Simulation summary

Compound; Space group; System; Theory; Result
Hf3ZrC2S2; P3m1; -; AM05; DOS within ~0.4 eV of EF 0.207 states/eV per atom
ordered Hf0.25Zr0.5Ti0.25SiO4; P-4m2, No. 115; -; DFT-PBEsol; cell volume per atom 10.6 A^3/atom
Sc6MnAs2; P-62m, No. 189; (10-10) surface plane, 18.7 Å film; DFT-PBEsol; calculated bandgap energy 0.00 eV
RuCo2PtAl4; P4/mmm, No. 123; -; DFT-PBEsol; DOS within ~0.4 eV of EF 0.380 states/eV per atom